DFT results

Task: estimate the evGW0@r2SCAN result for tetragonal scheelite BiVO₄ (+2% [001] uniaxial strain, lateral dimensions fixed).
Answer: calculated bandgap energy 3.88 eV